HSE06 hybrid DFT gives H migration by the interstitial mechanism in CaF2 (fluorite-type, charge -1) (remark: this method missed its lab check) an E_mig for diffusion in three dimensions of 0.59 eV.
HSE06 hybrid DFT gives Al-vacancy-assisted migration of Al-site Ca in Al2 O3 [C2/m] (θ-phase, q=-4) (remark: r2SCAN's barrier changed by +0.33 eV from the smaller supercell to the larger, so it may not be converged in the cell's size) a migration barrier along [0 1 0] of 3.05 eV and a highest solute-jump saddle-point energy Esp of 2.29 eV.
r2SCAN on a learned potential's paths gives N migration by the vacancy mechanism in Zr2TiN [Immm] (path: the easiest) a diffusion barrier of 2.51 eV.
r2SCAN meta-GGA gives Ar_i diffusion in B1 N1 (zinc-blende, q=0) (remark: this method missed its lab check) an E_mig for diffusion in three dimensions of 1.23 eV.
r2SCAN meta-GGA predicts that N migration by the vacancy mechanism in HfO2 [P21/c] (monoclinic, on O's site, paired with a vacancy of O, charge +1) has a migration barrier along [1 -1 0] of 2.29 eV, a highest solute-jump saddle-point energy Esp of 2.26 eV and an upper limit of the migration energy for three-dimensional diffusion of 2.39 eV.
RPA+ on r2SCAN's orbitals predicts that Fe_i diffusion in La2 O3 (hexagonal, q=+1, unpaired electrons: 3) (remark: this method missed its lab check) has an Em in the (0 0 1) plane of 1.02 eV.
r2SCAN on a learned potential's paths gives migration of the O vacancy in alpha-Bi2O3 (ion charge: -2, path: the easiest) a diffusion barrier of 0.86 eV.
RPA+ on r2SCAN's orbitals gives Pd_i diffusion in Ge (diamond-cubic, q=0) an E_mig for diffusion in three dimensions of 0.07 eV.